Simulation summary

According to r2SCAN, InBiTa2O8 in I-4 (in the InBiV2O8 lattice) has an electron effective mass of 0.89 mₑ.
According to AK13, Mg2V2O7 in C2/m has a one-third of the trace of the high-frequency dielectric tensor of 3.888 and a n_avg (long-wavelength limit, mean over directions) of 1.972.
At the SevenNet-0 (machine-learned potential) level, In8As7Sb in R3 (+3% uniaxial strain along [11-20]) shows a volume of 28 Å^3/atom.
At the r2SCAN+D3(BJ) level, C12H14Cl2N2O8 in P-1 (remark: doubtful) shows an electron effective mass of 2.22 mₑ.
At the AM05 level, ordered TaSi0.5Ge0.5 in Pmc2_1 (remark: doubtful: it includes the strain energy of another functional's geometry) shows a formation energy per atom of -0.3 eV atom⁻¹.
According to HSE06, B2 NpTe has a magnetization M of 2.5 μB per atom.
According to SG4, MgCdHgTe3 in C222_1 has an electron effective mass of 0.07 mₑ.
At the rVV10 level, MnFe2Co4Pt2 in P3m1 (remark: doubtful: it includes the strain energy of another functional's geometry) shows a formation energy per atom of 0.1 eV atom⁻¹.
At the PBEsol level, Mg2V3O8 in C2/m (+3% (001) biaxial strain) shows a volume of 11 Å^3/atom.
At the r2SCAN level, Ta4Os in I4/m shows a B0 of 241 GPa.
According to r2SCAN0, SrPdBr6 in R-3m has a calculated minimum direct band gap of 1.996 eV.
According to HSE06+D3, C6H5NO3 in P2_1/m (1 GPa) has a calculated bandgap energy of 3.8 eV.